DFT results

formula	symmetry	case	method	remark	formation energy with the Fermi level at midgap [eV]
MgCuP	Pnma	Cu on Mg's site, in the growth that favours it most	r2SCAN with HSE06 band edges	-	0.55
Al2CuAgO4	P-6m2	erbium on the silver site, in the growth that favours it most	r2SCAN with HSE06 band edges	further charges may be stable	6.35
Sn2TeSe6	C2/m	Sb on Te's site, in the growth that favours it most	r2SCAN+rVV10 with HSE06 band edges	-	0.22
HgIn₄P₄S	#160	O atom occupying a P lattice site (OP), 3a position (0, 0, 0.05), optimal growth conditions for forming this defect	r2SCAN+rVV10 with HSE06 band edges	-	1.84
BaZnAsF	#129	La atom occupying a Ba lattice site (LaBa), under the most favorable growth conditions for the defect	r2SCAN with HSE06 band edges	-	-0.29
V₂Te₂O₉	#14	O vacancy (Vac_{O}), 4e site, x = 0.19, y = 0.64, z = 0.95, in the growth limit that most favours the defect	r2SCAN with HSE06 band edges	further charges may be stable	-0.27
MgCuAs	#129	Cu on the Mg site (CuMg), under the most favorable growth conditions for the defect	r2SCAN with HSE06 band edges	-	0.22
2H-tungsten disulfide	-	B atom occupying a S lattice site (BS), under the most favorable growth conditions for the defect	r2SCAN+rVV10 with HSE06 band edges	-	2.75
orthorhombic strontium stannate	#62	O vacancy (VO), 4c site at fractional coordinates (0.49, 0.25, 0.57), growth optimized for forming this defect	r2SCAN with HSE06 band edges	further charges may be stable	-0.17
BaZn₂Si₂O₇	#63	Si vacancy (VSi), under the most favorable growth conditions for the defect	r2SCAN with HSE06 band edges	-	5.26
Ge₂As₂Te₅	#164	Te vacancy (VTe), 2d site at (1/3, 2/3, 0.41), at the chemical potential limit minimizing the defect formation energy	r2SCAN+rVV10 with HSE06 band edges	further charges may be stable	0.93
anatase (titanium dioxide)	-	Li in an interstitial position (Liᵢ), under the most favorable growth conditions for the defect	r2SCAN with HSE06 band edges	-	-1.64
Mg4HgS5	R3m	Hg on S's site, site 3a at 0 0 0.95, in the growth that favours it most	r2SCAN with HSE06 band edges	further charges may be stable	1.81
Mg₃Al₁₄O₂₄	#8	Mg vacancy (VMg), 2a position (0.51, 0, 0.76), optimal growth conditions for forming this defect	r2SCAN with HSE06 band edges	-	0.71
γ-silicon nitride	-	O atom occupying a N lattice site (ON), under the most favorable growth conditions for the defect	r2SCAN with HSE06 band edges	-	1.00
InGa₇As₈	#216	As self-interstitial (Asᵢ), under the most favorable growth conditions for the defect	r2SCAN with HSE06 band edges	-	3.08